* tetragonal sodium lanthanum selenide NaLaSe2 in I4_1/amd: r²SCAN+rVV10 volume 28 Å³/atom
* Ta3Re2 in I4/mmm, (112) surface: DFT-PBEsol workfunction 4.2 eV
* tetragonal BaSr8CaBe4Ti2N12 in P4/nmm: DFT-r2SCAN decomposition energy (negative if stable) 36 meV/atom
* orthorhombic Hf-Pd-Ag compound HfPd2Ag2 in Cmcm: DFT-PBEsol modulus of rigidity (G) 52 GPa, Young's modulus 141 GPa
* CsPt3Ga4 in R-3m, (0001) surface: r²SCAN+rVV10 specific surface energy 0.5 J m-2
* trigonal Ra3Pb6Te2Se7 in P-31m: DD-r²SCANH with spin-orbit coupling DD-r2SCANH minimum direct gap minus fundamental gap 0.00 eV
* Au2ScInO4 in R-3m, (10-14) surface: r²SCAN+rVV10 valence band maximum below the vacuum level 5.1 eV
* cubic Li-Mg-Pd compound LiMg2Pd (331) in Fm-3m: DFT-r2SCAN specific surface energy 1.0 J m-2
* NaNi2AlO6 in C2/m: r²SCAN+U+rVV10 theoretical density 3.95 g cm⁻³, decomposition energy (negative if stable) 23 meV/atom
* cubic gadolinium molybdenum oxide Gd2Mo3O12 in P2_13: DFT-r2SCAN (remark: the magnetic order is undecided) magnetic moment 0.0 μB per atom
* MgHgIn4Se8 in Pm, neutral In vacancy, In-rich: r²SCAN+rVV10 ΔEf 3.2 eV
* Pt3Ag2Au3B in P-62m: DFT-r2SCAN theoretical density 16.52 g cm⁻³, cohesion energy 4.37 eV per atom, electronic density of states at the Fermi level N(EF) 0.28 per eV per atom